DFT results

trigonal Ge₂As₂Te₅(0001) with a tetragonal PbClF(001) overlayer
functional: r²SCAN+rVV10 with HSE06 band edges
valence offset (film less substrate): -3.25 eV

Pm-3m LiTl(111) on P4/nmm LaOF(101)
functional: r²SCAN+rVV10 with HSE06 band edges
remark: this method failed a lab check: a barrier's change between two metals on one substrate
electron barrier: 2.19 eV
hole barrier: 4.21 eV

Pt3Sn(111) on Ta2O5(110) (B-type pentoxide structure)
functional: r²SCAN+rVV10 with HSE06 band edges
electron barrier: 2.22 eV

AlP/AlGaP (68.75% Al) heterojunction on a (001) AlP substrate
functional: HSE06 + spin-orbit coupling
electron barrier from the first layer into the second: 0.163 eV
hole barrier from the first layer into the second: -0.191 eV
computed first layer's gap: 2.250 eV
computed second layer's gap: 2.222 eV

CaZrO3/SrTiO3 on CaZrO3(001)
functional: a dielectric-dependent hybrid + spin-orbit coupling
hole barrier from the first layer into the second: -0.793 eV
computed first layer's gap: 6.155 eV
computed second layer's gap: 3.340 eV

cubic LaSe(100)/hexagonal AuSn(101̄0) interface
functional: r²SCAN+rVV10
work of separation: 1.30 J/m²
shortest distance across: 3.13 Å
contact potential: -2.05 eV

HfOs/Cd₂SeTe(110) interface
functional: r²SCAN with HSE06 band edges
remark: this method failed its lab check
electron barrier: -0.28 eV
hole barrier: 1.38 eV

cubic NbRuSb(110) with a rhombohedral Bi(011̄2) overlayer
functional: r²SCAN+rVV10 with HSE06 band edges
remark: this method failed a lab check: a barrier's change between two metals on one substrate
electron barrier: 0.29 eV
hole barrier: 0.70 eV

trigonal BaZnO₂(011̄2) with an α-Al(110) overlayer
functional: r²SCAN+rVV10 with HSE06 band edges
remark: this method failed a lab check: a barrier's change between two metals on one substrate
electron barrier: 1.71 eV
hole barrier: 2.27 eV

Zr₂Ni/AlGaN₂(101̄0) interface
functional: r²SCAN with HSE06 band edges
remark: this method failed its lab check
electron barrier: 1.95 eV
hole barrier: 2.23 eV

Cmcm HfSi2(001) on R3m InGaZnO4(11-20)
functional: r²SCAN+rVV10
shortest distance across: 1.75 Å
interface dipole: 0.08 eV

largely disordered Pt₃Tl/a-Al₂O₃, interfacial oxygen 2 nm⁻²
functional: r²SCAN with HSE06 band edges
remark: a learned potential made the glass; doubtful
hole barrier: 2.835 eV